DFT results

With r2SCAN molecular dynamics, we obtain for a lattice Si atom given an initial recoil energy in silicon carbide in P6_3mc (4H stacking, struck atom on one of the non-equivalent sites with 4 C first neighbours, 0 K cell of 192 atoms, knock-on direction [0.71 0.07 -0.78 1], tilted 22° from the vector to a bonded neighbour, C atom 1.8 Å ahead along the recoil line and 0.7 Å off it, individual trajectory with 67.5 eV initial kinetic energy) an E_kin of the PKA at 3.67 fs of 53.50 eV, an E_kin of the PKA at 5.32 fs of 38.34 eV, an E_kin of the PKA at 7.17 fs of 29.42 eV, an E_kin of the PKA at 11.22 fs of 23.04 eV, an E_kin of the PKA at 16.64 fs of 18.79 eV and an E_kin of the PKA at 24.56 fs of 4.64 eV.

Calculations on a lattice Ge atom given an initial recoil energy in SiGe in F-43m (single 22.6 eV recoil along [-0.2 -1 -0.57] in a 144-atom cell at 0 K, 4-fold Si coordination, launched 29° from the vector to a bonded neighbour, initial line of flight passing 1.2 Å from the Si atom 2.1 Å ahead) with r2SCAN molecular dynamics yield an E_kin of the PKA at 665.39 fs of 0.35 eV and an E_kin of the PKA at 999.11 fs of 0.30 eV.

Calculations on a recoiling O atom in HfO2 (monoclinic baddeleyite structure, axes a < b < c, β = 99°, bonded to 4 Hf, 192-atom cell at 0 K, kicked about 3° off the line of one of its bonds, towards that neighbour, 3° from pointing at a bonded neighbour, 53° from the c axis, on a line that passes 0.1 Å from the Hf atom 2.1 Å ahead, one trajectory after a recoil of 35.7 eV) with r2SCAN molecular dynamics (remark: the pseudopotentials are a few % off in the closest collision) yield an E_kin of the PKA at 27.86 fs of 10.69 eV, an E_kin of the PKA at 41.82 fs of 4.92 eV, an E_kin of the PKA at 62.64 fs of 1.13 eV, an E_kin of the PKA at 93.02 fs of 0.83 eV, an E_kin of the PKA at 140.23 fs of 0.38 eV and an E_kin of the PKA at 207.71 fs of 0.27 eV.

With r2SCAN molecular dynamics, we obtain for a lattice Ge atom given an initial recoil energy in germanium in Fd-3m (single 14.3 eV recoil along [-1 -0.32 -0.49] in a 144-atom cell at 0 K, 4-fold Ge coordination, launched 54° from the vector to a bonded neighbour, initial line of flight passing 0.6 Å from the Ge atom 4.7 Å ahead) an E_kin of the PKA at 6.68 fs of 13.50 eV, an E_kin of the PKA at 8.56 fs of 13.08 eV, an E_kin of the PKA at 12.41 fs of 12.11 eV, an E_kin of the PKA at 18.49 fs of 10.72 eV, an E_kin of the PKA at 27.13 fs of 9.46 eV and an E_kin of the PKA at 41.17 fs of 7.42 eV.

Calculations on a lattice C atom given an initial recoil energy in carbon in Fd-3m (one simulation of a primary knock-on atom with 4 bonds to carbon, 0 K cell of 184 atoms, launched with 35.7 eV roughly 3° off [111] and 3° from head-on toward a bonded neighbor, launch line passing 0.1 Å from the carbon atom 1.5 Å ahead) with r2SCAN molecular dynamics yield an E_kin of the PKA at 2.45 fs of 22.34 eV, an E_kin of the PKA at 3.79 fs of 5.05 eV, an E_kin of the PKA at 5.23 fs of 0.22 eV, an E_kin of the PKA at 7.05 fs of 1.43 eV, an E_kin of the PKA at 11.37 fs of 4.50 eV and an E_kin of the PKA at 16.95 fs of 5.45 eV.

Calculations on a recoiling Si atom in Si3N4 (β-Si3N4 structure, bonded to 4 N, 182-atom cell at 0 K, kicked about 3° off [11-20], 25° from pointing at a bonded neighbour, on a line that passes 0.7 Å from the N atom 1.6 Å ahead, one trajectory after a recoil of 39.1 eV) with r2SCAN molecular dynamics yield an E_kin of the PKA at 36.65 fs of 0.49 eV, an E_kin of the PKA at 56.15 fs of 0.40 eV, an E_kin of the PKA at 82.54 fs of 1.37 eV, an E_kin of the PKA at 123.12 fs of 1.49 eV, an E_kin of the PKA at 186 fs of 0.40 eV and an E_kin of the PKA at 276.76 fs of 0.05 eV.

With r2SCAN molecular dynamics, we obtain for a lattice Si atom given an initial recoil energy in silicon in Fd-3m (single 24.8 eV recoil along [0.29 0 -1] in a 144-atom cell at 0 K, 4-fold Si coordination, launched 44° from the vector to a bonded neighbour, initial line of flight passing 1.4 Å from the Si atom 4.3 Å ahead) an E_kin of the PKA at 36.24 fs of 3.62 eV, an E_kin of the PKA at 55.14 fs of 0.33 eV and an E_kin of the PKA at 82.2 fs of 0.34 eV.

Calculations on a lattice Mg atom given an initial recoil energy in magnesium oxide in Fm-3m (one simulation of a primary knock-on atom with 6 bonds to oxygen, 0 K cell of 184 atoms, launched with 56.3 eV roughly 3° off [211] and 37° from head-on toward a bonded neighbor, launch line passing 1.1 Å from the oxygen atom 3.5 Å ahead) with r2SCAN molecular dynamics yield an E_kin of the PKA at 33.93 fs of 1.49 eV, an E_kin of the PKA at 51.24 fs of 0.62 eV, an E_kin of the PKA at 76.84 fs of 0.24 eV, an E_kin of the PKA at 116.6 fs of 0.04 eV, an E_kin of the PKA at 171.35 fs of 0.04 eV and an E_kin of the PKA at 257.59 fs of 2.10 eV.

Calculations on a lattice S atom given an initial recoil energy in tungsten disulfide (2H polytype, bonded to 3 W, 150-atom cell at 0 K, at r2SCAN+rVV10's lattice, kicked about 3° off the line of one of its bonds, towards that neighbour, 3° from pointing at a bonded neighbour, 47° from the c axis, on a line that passes 0.1 Å from the W atom 2.4 Å ahead, one trajectory after a recoil of 17.2 eV) with r2SCAN molecular dynamics yield an E_kin of the PKA at 4.48 fs of 14.72 eV, an E_kin of the PKA at 5.68 fs of 12.77 eV, an E_kin of the PKA at 8.42 fs of 6.04 eV, an E_kin of the PKA at 11.9 fs of 0.04 eV, an E_kin of the PKA at 17.38 fs of 6.90 eV and an E_kin of the PKA at 26.62 fs of 9.47 eV.

Calculations on a lattice Al atom given an initial recoil energy in alumina (corundum phase, site bonded to 6 oxygen atoms, 190-atom box at 0 K, one simulation with 81 eV transferred to the atom, knock-on in the [1 -0.12 -0.88 -0.05] direction, 38° from head-on with a bonded neighbor, initial line of flight missing the aluminum atom 2.7 Å ahead by 0.8 Å) with r2SCAN molecular dynamics yield an E_kin of the PKA at 3.28 fs of 71.93 eV, an E_kin of the PKA at 4.72 fs of 62.65 eV, an E_kin of the PKA at 7.32 fs of 47.45 eV, an E_kin of the PKA at 10.95 fs of 25.44 eV, an E_kin of the PKA at 16.36 fs of 1.88 eV and an E_kin of the PKA at 24.12 fs of 0.68 eV.

With r2SCAN molecular dynamics, we obtain for a lattice Al atom given an initial recoil energy in aluminum nitride in P6_3mc (B4 (wurtzite) structure, knock-on atom with 4 bonds to N, 192-atom box at 0 K, impulse tilted about 3° from one bond and directed towards its other end, 3° from aiming at a first neighbour, at 108° to the c axis, N atom at forward distance 1.9 Å and lateral offset 0.1 Å, one simulation with 20.6 eV initial kinetic energy) an E_kin of the PKA at 35.88 fs of 1.92 eV, an E_kin of the PKA at 54.55 fs of 0.96 eV, an E_kin of the PKA at 82.61 fs of 0.02 eV, an E_kin of the PKA at 122.49 fs of 0.25 eV and an E_kin of the PKA at 182.14 fs of 0.08 eV.

Calculations on a lattice O atom given an initial recoil energy in silica (α-quartz lattice, CN = 2 (Si), N_atoms = 180, T = 0 K, angle of recoil to [0001] ≈ 3°, to an outward bond vector = 68°, impact parameter b = 1.2 Å for O at 3.0 Å along the recoil direction, E_PKA = 14.3 eV, single run) with r2SCAN molecular dynamics yield an E_kin of the PKA at 2.59 fs of 13.18 eV, an E_kin of the PKA at 4.4 fs of 11.87 eV, an E_kin of the PKA at 6.31 fs of 10.55 eV, an E_kin of the PKA at 8.34 fs of 9.15 eV, an E_kin of the PKA at 12.95 fs of 5.90 eV and an E_kin of the PKA at 18.99 fs of 2.97 eV.